Computed values

We ran rev-vdW-DF2 on Al/Ru-terminated RuAl(110) with B in a subsurface interstitial position (1.3 × 10¹⁴ B atoms/cm², most stable position down to a depth of 2.15 Å) and found that its vibrational frequency of B in the fixed host (lowest of three modes) is 537 cm⁻¹, its vibrational frequency of B in the fixed host (middle of three modes) is 554 cm⁻¹ and its vibrational frequency of B in the fixed host (highest of three modes) is 672 cm⁻¹.

When boron interstitial in the subsurface region of tetragonal WSi2(112) (Si-terminated) (energetically most favourable site 2.15–4.3 Å into the slab, at 1.2 B atoms per square nanometre) is calculated with rev-vdW-DF2, the vibrational frequency of B in the fixed host (lowest of three modes) is 449 cm⁻¹, the vibrational frequency of B in the fixed host (middle of three modes) is 540 cm⁻¹ and the vibrational frequency of B in the fixed host (highest of three modes) is 691 cm⁻¹.

We ran rev-vdW-DF2 on the transition state for B diffusion into Si-terminated NbSi2(10-12) (1.0 B/nm², most stable surface site ↔ most stable subsurface site within the top 2.15 Å) (remark: the highest saddle may be that of a move along the surface) and found that its vibrational frequency of B in the fixed host (lower of two modes across the path) is 462 cm⁻¹ and its vibrational frequency of B in the fixed host (higher of two modes across the path) is 524 cm⁻¹.